Computed values

Calculations on a Ga atom (bonded to 4 O; 3.60 Å from the defect) at an O vacancy holding one H (charge -1; as H on metal; the missing O was bonded to 1 Ga and 3 Zn; nearest metals Zn at 1.8 Å, Zn at 1.9 Å, Zn at 2.0 Å, Ga at 3.0 Å and In at 3.3 Å) in amorphous InGaZnO$_{4}$ (a-InGaZnO$_{4}$) with HSE06 on r2SCAN geometries (remark: such values missed their lab check; a learned potential made the glass; it may ionize in a larger cell; metals trap two of the electrons, and in HSE06 such forms are almost never as stable as charge +1) yield a ⁷¹Ga quadrupolar coupling constant C_Q of 19.3 MHz.